NiCo₂La₆ in P3̄1m | AM05 (remark: doubtful: it includes the strain energy of another functional's geometry) | enthalpy of formation -0.01 eV atom⁻¹
ordered HfS₁.₅Te₀.₅ in Pm, sheet, 1 monolayer | LDA (remark: doubtful: it includes the strain energy of another functional's geometry) | enthalpy of formation -1.42 eV atom⁻¹
PtCoLa₂Ge₄ in Amm2 | SevenNet-0 (machine-learned potential) | enthalpy of formation -0.84 eV atom⁻¹
PtCa₂P in Amm2 | r²SCAN | enthalpy of formation -1.11 eV atom⁻¹
Rb4SiO4 in P-1 | MACE-MPA-0 (machine-learned potential) | enthalpy of formation -2.06 eV atom⁻¹
Ti12Hf3In in Imm2 | PET-OMat-S (machine-learned potential) | enthalpy of formation 0.01 eV atom⁻¹
AlPt₂MgBa in I4̄m2 | LDA (remark: doubtful: it includes the strain energy of another functional's geometry) | enthalpy of formation -0.84 eV atom⁻¹
SnCo₂Hf₄Sb in P1̄ | r²SCAN | enthalpy of formation -0.41 eV atom⁻¹
Si₃Ge₂Sn in Cm | PET-OMat-S (machine-learned potential) | enthalpy of formation 0.07 eV atom⁻¹
SiBiTe₃ in P3̄1m, sheet, 1 monolayer | SevenNet-0+D3(BJ) (machine-learned potential) | enthalpy of formation -0.09 eV atom⁻¹
HfPo in P6₃/mmc | HSE (remark: doubtful: it includes the strain energy of another functional's geometry) | enthalpy of formation -0.25 eV atom⁻¹
ordered WS₁.₄Se₀.₆ in Cm, sheet, 1 monolayer | HSE06+D3(BJ) (remark: doubtful: it includes the strain energy of another functional's geometry) | enthalpy of formation -0.74 eV atom⁻¹
PtSn₄S₁₀ in C2/m, sheet, 1 monolayer | rev-vdW-DF2 | enthalpy of formation -0.45 eV atom⁻¹
AgAuPdSn in F-43m | r2SCAN+rVV10 | enthalpy of formation -0.21 eV atom⁻¹
LiPdH in P4/mmm | r2SCAN-L (remark: doubtful: it includes the strain energy of another functional's geometry) | enthalpy of formation -0.40 eV atom⁻¹
SnLa₄Se₃ in I4/mmm | vdW-DF-C09 (remark: doubtful: it includes the strain energy of another functional's geometry) | enthalpy of formation -1.75 eV atom⁻¹
CoIr₃Si₂ in Pmc2₁ | GGA-PBEsol | enthalpy of formation -0.49 eV atom⁻¹
SnSi₇GeC in Cm | r2SCAN+SOC (remark: doubtful: it includes the strain energy of another functional's geometry) | enthalpy of formation 0.20 eV atom⁻¹
TlYSSe in P6₃mc | GGA-PBEsol | enthalpy of formation -1.44 eV atom⁻¹
CoAuF₆ in P1̄ | r2SCAN+rVV10 | enthalpy of formation -1.66 eV atom⁻¹
GaInZn in C2/m | GGA-PBEsol | enthalpy of formation 0.04 eV atom⁻¹
In₄GaBP₆ in Cm | PET-MAD-S 1.6+D3(BJ) (machine-learned potential) | enthalpy of formation -0.22 eV atom⁻¹
BiYSb₄O₈BrCl in I4mm | LDA (remark: doubtful: it includes the strain energy of another functional's geometry) | enthalpy of formation -1.91 eV atom⁻¹
Pd₂ScY in P4/mmm | GGA-PBEsol | enthalpy of formation -0.87 eV atom⁻¹
ordered inverse spinel magnesium orthotitanate | HSE (remark: doubtful: it includes the strain energy of another functional's geometry) | enthalpy of formation -3.06 eV atom⁻¹ [experimental value: Mg2TiO4 (Fd-3m): formation enthalpy = -2163.3 kJ/mol, or -3.203 eV/atom (298 K)]
SnInRh₂ in I4/mmm | rev-vdW-DF2 (remark: doubtful: it includes the strain energy of another functional's geometry) | enthalpy of formation -0.37 eV atom⁻¹
AlGa₂B₂P₅ in Cm | r2SCAN+D4 | enthalpy of formation -0.39 eV atom⁻¹
NiZr₂S₄ in Cm | TM (remark: doubtful: it includes the strain energy of another functional's geometry) | enthalpy of formation -1.46 eV atom⁻¹
Ni₇Si₃ in C2/m | GGA-PBEsol | enthalpy of formation -0.56 eV atom⁻¹
GaVO₂ in R3̄m | rMS-RPBEl (remark: doubtful: it includes the strain energy of another functional's geometry) | enthalpy of formation -1.55 eV atom⁻¹
NiRh₄ in I4/m | r2SCAN+rVV10 | enthalpy of formation 0.04 eV atom⁻¹
Pd5AuCu2 in I4/mmm | r2SCAN+SOC | enthalpy of formation -0.08 eV atom⁻¹